{"compound": "rhombohedral Ga2SbSe2", "space_group": "R-3m, rhombohedral", "system": "(0001) surface plane", "method": "r2SCAN+D4", "ionization potential [eV]": 4.14}
{"compound": "monoclinic Ag2Al2TeS3", "space_group": "C2, monoclinic", "method": "HSE06", "calculated Eg [eV]": 2.61}
{"compound": "Ca4GaGe", "space_group": "P4/mmm", "method": "r2SCAN", "maximum local magnetic moment [Bohr magnetons]": 0.32, "magnetization [T]": 0.06, "magnitude of the spin polarization at the Fermi level [%]": 64, "energy of the lowest non-ferromagnetic order relative to the ferromagnetic state [meV per magnetic atom]": 9}
{"compound": "monoclinic AgCuSiS3", "space_group": "Cc, monoclinic", "system": "S-site P", "method": "the study of a defect (r2SCAN, against HSE06's band edges, with one trapped carrier's self-interaction removed)", "energy of formation of the defect with the Fermi energy at the gap centre, in the growth limit that favours it [eV]": 0.20}
{"compound": "orthorhombic KSnOF3", "space_group": "Pnma, orthorhombic", "method": "derived from HSE06, and from the study of self-trapping (r2SCAN, with the carrier's self-interaction removed), with any spin-orbit correction", "calculated bandgap with any SOC correction, minus the depth of the hole polaron level [eV]": 1.56}
{"compound": "trigonal Cs2Zr5N6", "space_group": "P-3, trigonal", "method": "r2SCAN+rVV10", "crystallographic density Dx [g cm⁻³]": 3.58, "energy above the lowest-energy combination of other phases [meV atom⁻¹]": 25, "E_coh per atom [eV/atom]": 6.25, "total DOS at the Fermi energy [per eV per atom]": 0.32}
{"compound": "tetragonal SrCaCuO2I2", "space_group": "P4nc, tetragonal", "method": "r2SCAN+U+rVV10", "formation energy per atom [eV/atom]": -2.00}
{"compound": "ZrTcN3", "space_group": "Cmcm", "method": "r2SCAN", "net magnetic moment μ [μ_B/atom]": 0.00}
{"compound": "rhombohedral GaAlO3", "space_group": "R-3, rhombohedral", "method": "HSE06+D3", "formation energy per atom [eV/atom]": -2.62}
{"compound": "rhombohedral Rh3S8", "space_group": "R-3, rhombohedral", "system": "(10-11) surface plane", "method": "r2SCAN", "remark": "on the first side of (10−11), C next to Rh, H to S", "adsorption energy ΔE_ads of CH4 dissociated into neighboring fragments, calculated with r2SCAN [eV]": 0.20}
{"compound": "tetragonal Ni5Pt3", "space_group": "P4/mmm, tetragonal", "system": "(113) surface plane", "method": "r2SCAN", "γ_surf [J/m^2]": 2.01}
{"compound": "Fe2P-type Mn2P", "space_group": "P-62m, hexagonal", "method": "r2SCAN", "formation energy per atom [eV/atom]": -0.54}
{"compound": "cubic PtCuAl2", "space_group": "Fm-3m, cubic", "method": "PBEsol", "crystallographic density Dx [g cm⁻³]": 9.53, "total DOS at the Fermi energy [per eV per atom]": 0.22}
{"compound": "rhombohedral Sb8Te3", "space_group": "R-3m, rhombohedral", "method": "r2SCAN+D4", "crystallographic density Dx [g cm⁻³]": 6.44, "energy above the lowest-energy combination of other phases [meV atom⁻¹]": 6, "total DOS at the Fermi energy [per eV per atom]": 0.05}
{"compound": "cubic FeCoAlSi", "space_group": "F-43m, cubic", "system": "(110) surface plane, slab: large", "method": "RPBE", "E_ads of COOH (RPBE) [eV]": -1.09, "E_ads of HCOO (RPBE) [eV]": -1.36, "DFT-RPBE adsorption energy of COOH relative to that of HCOO [eV]": 0.27}
{"compound": "orthorhombic Pb7PdTi16O40", "space_group": "Amm2, orthorhombic", "method": "r2SCANh", "calculated SOC-corrected band gap [eV]": 2.96, "crystallographic density Dx [g cm⁻³]": 5.55}
{"compound": "rhombohedral SrSnAs2", "space_group": "R-3m, rhombohedral", "system": "(10-11) surface plane", "method": "r2SCAN", "γ_surf [J/m^2]": 0.39}
{"compound": "tetragonal Nb3Al2C2", "space_group": "I4/mmm, tetragonal", "system": "(001) surface plane", "method": "r2SCAN", "γ_surf [J/m^2]": 1.42}
{"compound": "rhombohedral Sc8HfB12N2F", "space_group": "R3m, rhombohedral", "method": "r2SCAN, for its lowest face", "surface energy γ [J/m^2]": 0.18, "work function [eV]": 3.78}
{"compound": "monoclinic PbBi2O4", "space_group": "C2/m, monoclinic", "method": "HSE06", "calculated min. direct gap [eV]": 1.90, "calculated SOC-corrected band gap [eV]": 1.61}
{"compound": "rhombohedral Ca4MgO5", "space_group": "R-3m, rhombohedral", "method": "r2SCAN", "formation energy per atom [eV/atom]": -3.13}
{"compound": "α-SrAl2O4", "system": "(10-2) surface plane", "method": "r2SCAN+rVV10", "γ_surf [J/m^2]": 1.58}
{"compound": "monoclinic Be10AlCl3F20", "space_group": "C2, monoclinic", "method": "r2SCAN", "crystallographic density Dx [g cm⁻³]": 1.94, "energy above the lowest-energy combination of other phases [meV atom⁻¹]": 38, "E_coh per atom [eV/atom]": 5.12}
{"compound": "trigonal Pb2TeO6", "space_group": "P312, trigonal", "method": "r2SCAN+rVV10", "B0 [GPa]": 97}
{"compound": "ZnAl2Te4", "space_group": "I-42m", "method": "r2SCAN", "atomic volume [Å³ per atom]": 30.9}
{"compound": "cubic Mg2Cd2OF6", "space_group": "Fd-3m, cubic", "system": "(331) surface plane", "method": "r2SCAN+rVV10", "γ_surf [J/m^2]": 1.09}
{"compound": "rhombohedral NdAuS2", "space_group": "R-3m, rhombohedral", "method": "r2SCAN+rVV10", "remark": "4f moments left out", "net magnetic moment μ [μ_B/atom]": 0.00}
{"compound": "Sb2P3N7", "space_group": "P-421m", "method": "HSE06", "calculated min. direct gap [eV]": 2.69, "calculated SOC-corrected band gap [eV]": 2.27}
{"compound": "tetragonal Pt2CuAl", "space_group": "I4/mmm, tetragonal", "system": "(112) surface plane", "method": "r2SCAN", "r2SCAN-calculated energy of nondissociative adsorption of CO2 [eV]": -0.40}
{"compound": "rhombohedral Ca4Ni3Rh3Ga2", "space_group": "R-3m, rhombohedral", "method": "r2SCAN", "net magnetic moment μ [μ_B/atom]": 0.00}
{"compound": "rhombohedral Y2BiScO6", "space_group": "R-3, rhombohedral", "method": "r2SCAN", "calculated Eg [eV]": 3.59}
{"compound": "triclinic PmCdF5", "space_group": "P-1, triclinic", "system": "(112) surface plane", "method": "r2SCAN+rVV10", "γ_surf [J/m^2]": 0.82}